Simulation summary

compound	space group	case	method	remark	result
Mo10Ta4TiW	Cmmm	-	AM05	doubtful: it includes the strain energy of another functional's geometry	heat of formation -0.14 eV atom⁻¹
CuIr3	C2/m	neutral V_Ir defect (next to 3 Cu and 9 Ir), 36-atom supercell, Ir-rich conditions	DFT-r2SCAN	-	formation energy 2.08 eV